First-principles data

Task: estimate the r2SCAN+U result for cubic CrNiRbF6 (#216).
Answer: magnetic moment 0.56 μB per atom

Task: estimate the r2SCAN+U result for CuCoF6 (C2/m).
Answer: magnetic moment 0.00 μB per atom